orthorhombic TaTiSi4 (space group Amm2), (010) facet, d_slab = 5.3 Å
functional: r2SCAN+SOC
N(E) within ~0.2 eV of E_F: 0.584 states/eV per atom

trigonal ordered MnS0.5Se0.5 (space group P3m1)
functional: DFT-PBEsol
remark: not the ground state; doubtful
N(E) within ~0.2 eV of E_F: 0.361 states/eV per atom
spin polarisation of the electronic states near the Fermi level: -37.40 %

monoclinic Sn4Ni3 (space group C2/m)
functional: DFT-PBEsol
N(E) within ~0.2 eV of E_F: 0.406 states/eV per atom

cubic InAgLi2 (space group F-43m)
functional: DFT-PBEsol
N(E) within ~0.2 eV of E_F: 0.319 states/eV per atom
mean Fermi velocity ⟨v_F⟩: 10.39 10⁵ m/s

W2Mo, (001) film, about 14 Å thick
functional: DFT-PBEsol
N(E) within ~0.2 eV of E_F: 0.780 states/eV per atom

InSb, (010) film, about 9 Å thick, with Bi for the outermost Sb
functional: DFT-PBE
remark: doubtful
N(E) within ~0.2 eV of E_F: 0.423 states/eV per atom

ruthenium (Ru), (0001) film, around 9 angstroms thick, outermost ruthenium swapped out for palladium
functional: DFT-PBE
N(E) within ~0.2 eV of E_F: 1.094 states/eV per atom

cubic thorium monosulfide (ThS) (space group Fm-3m)
functional: r2SCAN+SOC
N(E) within ~0.2 eV of E_F: 0.621 states/eV per atom

tetragonal Ru2LaP2 (space group I4/mmm), (101) facet, d_slab = 3.8 Å
functional: DFT (LDA)
N(E) within ~0.2 eV of E_F: 1.057 states/eV per atom

TaVC2, (11-20) film, t_film ≈ 9 Å, surface ∥ parent {110}_cubic, outermost V → Hf
functional: DFT-PBE
N(E) within ~0.2 eV of E_F: 0.481 states/eV per atom

gold (Au), (111) facet, d_slab = 11.8 Å
functional: DFT-PBE
N(E) within ~0.2 eV of E_F: 0.306 states/eV per atom

Re2AlB2 (space group Cmmm), (110) surface, 5.9 Å film
functional: DFT-PBEsol
N(E) within ~0.2 eV of E_F: 0.806 states/eV per atom

hexagonal Pt3Pa (space group P63/mmc), (0001) facet, d_slab = 10.1 Å
functional: DFT-r2SCAN
N(E) within ~0.2 eV of E_F: 0.646 states/eV per atom

orthorhombic NiPdSi2 (space group Pmc21)
functional: DFT-PBE
N(E) within ~0.2 eV of E_F: 0.276 states/eV per atom

CuSn, (10-10) film, around 7 angstroms thick, outermost tin swapped out for tantalum
functional: DFT-r2SCAN
N(E) within ~0.2 eV of E_F: 1.002 states/eV per atom

MoN (space group P63/mmc), (10-10) surface, 12.3 Å film
functional: DFT-PBEsol
N(E) within ~0.2 eV of E_F: 0.525 states/eV per atom

orthorhombic SnMnCu2 (space group Ama2), (100) facet, d_slab = 8.5 Å
functional: DFT-PBEsol
remark: not the ground state
N(E) within ~0.2 eV of E_F: 0.706 states/eV per atom
spin polarisation of the electronic states near the Fermi level: -32.01 %
highest spin moment of any atom: 3.458 Bohr magnetons

rhombohedral TaYC2 (space group R-3m)
functional: RPBE
N(E) within ~0.2 eV of E_F: 0.166 states/eV per atom

trigonal SnSTe (space group P3m1)
functional: PBE+D3(BJ)
N(E) within ~0.2 eV of E_F: 0.319 states/eV per atom

orthorhombic HfTi2CN2 (space group Immm)
functional: DFT-r2SCAN
N(E) within ~0.2 eV of E_F: 0.321 states/eV per atom

orthorhombic TaScB2 (space group Pmn21), (110) facet, d_slab = 8.4 Å
functional: rev-vdW-DF2
N(E) within ~0.2 eV of E_F: 0.524 states/eV per atom

trigonal dichromium carbide (Cr2C) (space group P-3m1), (10-10) facet, d_slab = 4.9 Å
functional: DFT-PBE
remark: doubtful
N(E) within ~0.2 eV of E_F: 1.000 states/eV per atom

orthorhombic ZrHf2C3 (space group Immm), (001) facet, d_slab = 5.0 Å
functional: DFT-PBE
N(E) within ~0.2 eV of E_F: 0.533 states/eV per atom

orthorhombic RuOsB4 (space group Pmm2)
functional: DFT-PBE
N(E) within ~0.2 eV of E_F: 0.213 states/eV per atom

tetragonal NiFe2Ru (space group P4/mmm), (110) facet, d_slab = 8.4 Å
functional: DFT-PBEsol
N(E) within ~0.2 eV of E_F: 1.340 states/eV per atom
spin polarisation of the electronic states near the Fermi level: -8.68 %
highest spin moment of any atom: 2.705 Bohr magnetons

Ti2CrSi6 (space group C222), (001) surface, 19.3 Å film
functional: DFT-PBE
remark: doubtful
N(E) within ~0.2 eV of E_F: 0.582 states/eV per atom

MnVC2 (space group P-6m2), (11-20) surface, 8.0 Å film
functional: DFT (LDA)
remark: doubtful
N(E) within ~0.2 eV of E_F: 0.609 states/eV per atom

rhombohedral Ti4CN3 (space group R-3m)
functional: DFT-PBE
N(E) within ~0.2 eV of E_F: 0.371 states/eV per atom

monoclinic Ni3Te2 (space group P21/m), (010) facet, d_slab = 5.6 Å
functional: DFT-PBE
N(E) within ~0.2 eV of E_F: 0.906 states/eV per atom

hexagonal close-packed magnesium
functional: PBE+D3(BJ)
N(E) within ~0.2 eV of E_F: 0.375 states/eV per atom
mean Fermi velocity ⟨v_F⟩: 9.942 10⁵ m/s

orthorhombic NiCoGe2 (space group Pmc21), (010) facet, d_slab = 17.8 Å
functional: DFT (LDA)
N(E) within ~0.2 eV of E_F: 0.414 states/eV per atom

Pt4Pd (space group C2/m), (100) surface, 4.0 Å film
functional: DFT-r2SCAN
N(E) within ~0.2 eV of E_F: 1.742 states/eV per atom